compound; symmetry; case; method; remark; result
HfMg2O4; C2/m; -; HSE; -; theoretical band gap 5.5 eV
AgBaNaSe2; Cmme; -; GGA-PBEsol; doubtful; "mean electronic relative permittivity 7.762; long-wavelength refractive index (mean over directions) 2.786"
HfO6SrTe; P312; -; r2SCAN0; -; volume 14 Å³ per atom
O3Y2Zr; P-3m1; -; r²SCAN; -; "density 6.663 g/cm³; mean distance to the nearest neighbour 2.349 Å; lattice constant a 3.361 Å; lattice constant c 8.075 Å; mean distance from the O site to its 6 nearest neighbours 2.362 Å"
As4MoNb; P2/m; -; HSE12s; -; density of states within about 0.4 eV of the Fermi level 0.250 states/eV per atom
N3Sr3V; Cmcm; -; r²SCAN; -; volume 19 Å³ per atom
GaInSTe; Pm; Pm-ordered, unlike-pair fraction 0%; PET-OMat-S (machine-learned potential); doubtful: it includes the strain energy of another functional's geometry; energy relative to the Pm order with 100% unlike pairs 6.268 meV/atom
V5Cr3; P4/mmm; -; PET-OMat-S (machine-learned potential); without LO-TO splitting; highest zone-center phonon frequency 307 cm⁻¹
Ga7AlAs2Sb6; R3m; -; r²SCAN; -; volume 27 Å³ per atom
B2 AlRu; Pm-3m; sheared by +3% between the [001] and [110] axes; PBEsol+DMFT; -; "largest lasting moment of a d shell in the paramagnet 0.145 μB; largest instantaneous moment of a d shell 1.407 μB; mass enhancement of the quasiparticles 1.208"
Ga4AlBAs6; P3m1; -; PET-OMat-S (machine-learned potential); -; volume 22 Å³ per atom
BiCuO2; P63/mmc; -; r²SCAN; -; formation energy -0.9 eV per atom